[RPBE//rev-vdW-DF2] the reaction Ru(CH3CH(CH2)CH3)Cl(CO)3* + H* → RuCl(CO)3* + CH3CH(CH3)CH3* on Al-terminated RuAl(100): Ea relative to separately adsorbed reactants = 1.58 eV
[ωB97M-V with measured sublimation enthalpies and rev-vdW-DF2's formation energy of the solid] reaction TaCp(CO)4(g) + Si2H6(g) → TaSi2(s) + 5/2 C2H4(g) + 4 CO(g) + 1/2 H2(g) (remark: this method missed its lab check): heat of reaction at 298 K (ΔH) = 0.07 eV
[r2SCAN (VASP)] Al1 Sb1 (space group F-43m), substitutional P on the Sb site at the (111) intrinsic stacking fault, 0 charge state, referenced to the corresponding site in the bulk (remark: not checked against measurements): E_site (hexagonal stacking, 0.5 Å from the fault midplane toward the anion face) = 0.026 eV, site energy ΔE in a hexagonal (h) stacking environment, 3.1 Å from the centre of the planar defect towards the cation-terminated face = 0.022 eV, segregation energy E_seg (negative if favorable) in locally cubic stacking, 4.0 Å from the fault center on the anion-face side = 0.008 eV, segregation energy E_seg (negative if favorable) in locally cubic stacking, 11.2 Å from the fault center on the anion-face side = 0.000 eV
[optB88-vdW//rev-vdW-DF2] AlH2(CH3) adsorbed on NiAl(110) exposing both Al and Ni atoms (remark: the same calculation in rev-vdW-DF2 missed its lab check): chemisorption or physisorption energy (negative if bound) = -2.07 eV, formation energy E_f with respect to solid aluminum and gaseous CH4 and H2 = -0.66 eV
[r2SCAN on r2SCAN+rVV10 geometries] (0001) surface of α-quartz (SiO2) with 9.7 geminal silanol groups per nm², surface O atom (bonded to H and Si, and to Al of the adsorbate; donating an H bond to O; 0.1 Å above the adsorbate-free surface's top heavy atom) beside intact adsorbed AlCl3, adsorbate coverage of 0.70 per nm²: Bader atomic charge q(O) in the electronic ground state = -1.57 e, q_Bader(O) with the core hole (hole charge included) = -0.94 e
[r2SCAN on r2SCAN+rVV10 geometries] am-Al2O3 with a surface OH concentration of 7.2 per nm², Cl atom (bonded to Al; accepting an H bond from O; one of 2 alike) of intact adsorbed AlMeCl2, adsorbate coverage of 0.90 per nm² (remark: one small patch, and a learned potential made the glass; the surface is metastable, as it has a lower form): Bader atomic charge q(Cl) in the electronic ground state = -0.81 e, q_Bader(Cl) with the core hole (hole charge included) = 0.01 e, Bader electrons gained by the adsorbate upon core-hole creation (overestimates the charge transfer) = 0.10, range of initial-state Cl 2p3/2 core-level shifts among like atoms (max − min) = 0.08 eV
[ωB97M(2)//PBE0-D3(BJ)] gas-phase reaction Ru(EtCp)(dmpd) + H2 → Ru(EtCp)H + Hdmpd, dmpd: 2,4-dimethylpentadienyl (remark: not checked against measurements; the saddle lies below the separated products; oxidative addition wasn't searched): single-step enthalpy barrier at 298 K from separated reactants = 200.0 kJ/mol
[LAK] TiN(001)/a-Ta2O5/TiN(001) stack with an interstitial O, d = 1.9 Å from the electrode's outermost plane, interface 1, 8.6×10¹³ cm^-2 (remark: one site in one model; the defect moves or rebonds away from this site): number of electrons donated to the metal gate by the defect, Bader partitioning = -0.72, Bader charge on O = -1.27 e
[optB88-vdW//rev-vdW-DF2] RhF4 adsorbed on RhAl(110) exposing both Al and Rh atoms (remark: the same calculation in rev-vdW-DF2 missed its lab check on binding energies): harmonic-oscillator adsorption free energy at 10 Pa, 200 °C = -5.42 eV, harmonic-oscillator adsorption free energy at 10 Pa, 300 °C = -5.13 eV, harmonic-oscillator adsorption free energy at 10 Pa, 400 °C = -4.84 eV
[PBEsol (partly with r2SCAN force constants) + T-matrix and Boltzmann transport] zinc-blende GaAs (space group F-43m), Se on As's site, charge +1, no free-carrier scattering, 1e20 defects/cm³ (remark: the same calculation in r2SCAN missed its lab check on dopants that give free carriers; the defect's scattering is probably a little low): reduction in lattice thermal conductivity at 300 K = 9.0 %, excess thermal resistivity at 300 K = 2.8 m K/kW
[ωB97M-V/C-PCM//B3LYP-D4] OH⁻-mediated Si–Ge bond scission in the SiGe model cluster Si(SiH3)2(OH)-GeH3 in water, with 3 extra water molecules treated explicitly, 1 mol L⁻¹ etchant, direct pathway involving no adduct (remark: this method missed its lab check; the change with temperature is unreliable; ωB97M-V's barriers for Ge and SiGe are far above those from measured etch rates): log10 of the pseudo-first-order Eyring rate constant per bond in s⁻¹ at 80 °C and 1 mol/L etchant = 4.9
[GGA-PBEsol] 180° domain wall on (100) in polar orthorhombic (Pca21) HfO2, unflipped tetragonal pattern, half-cell-shifted polar layers, under 0% (a) and -1.5% (b) strain orthogonal to the polar axis (remark: not checked against measurements): σDW = 482.8 mJ/m², barrier for the whole wall to move one step, with oxygen staying in its cation tetrahedron = 9.3 mJ/m², polarization jump across the domain wall, O kept within its cation tetrahedron = 113.5 μC/cm2